## Ti₁₀PdPt intermetallic (C2/m)
TM results
atomic volume: 16 Å³ per atom

## Al₂GeTe (I-42d), at a pressure of 4 GPa
PET-OMAD-S (machine-learned potential) results
atomic volume: 25 Å³ per atom

## TiAu₄ intermetallic (Pnma), biaxial ε∥ = -0.75%, (001) plane
PBEsol results
atomic volume: 16 Å³ per atom

## TlHgNO₃Cl₂ (P6₃/mmc)
SG4 results
remark: doubtful: it relaxed to a cell whose proportions differ from the given one's by over 8%
atomic volume: 21 Å³ per atom

## CrCo3S6 (R-3)
PBEsol results
atomic volume: 14 Å³ per atom

## Si2H4O2SSe (Pc)
rVV10 results
atomic volume: 15 Å³ per atom

## InB₃N₃P (Amm2)
SCAN results
atomic volume: 14 Å³ per atom

## strontium titanium oxide Sr₂Ti₂O₅ (P4/mmm)
PBEsol+U results
atomic volume: 13 Å³ per atom

## thallium ytterbium selenide TlYbSe₂ (P6₃/mmc)
PET-OMat-S (machine-learned potential) results
atomic volume: 29 Å³ per atom

## C6F8O4 (P-1), -3% uniaxial strain along [100]
r2SCAN+D3(BJ) results
atomic volume: 12 Å³ per atom

## NaBaHgBi intermetallic (F-43m)
MACE-MPA-0 (machine-learned potential) results
atomic volume: 34 Å³ per atom

## uranium tungsten nitride UWN₄ (P4/mmm), biaxial ε∥ = +1%, (001) plane
PBEsol results
atomic volume: 11 Å³ per atom

## molybdenum ruthenium germanide MoRuGe (P-6m2)
LDA results
atomic volume: 14 Å³ per atom

## Y₄SiGeTe₂ (Cmmm)
r2SCAN results
atomic volume: 27 Å³ per atom

## Mo₆SnGa intermetallic (P4/mmm)
r2SCAN+rVV10+SOC results
atomic volume: 16 Å³ per atom

## HfSi₃C₂Ge₂ (P-4m2)
OFR2 results
atomic volume: 15 Å³ per atom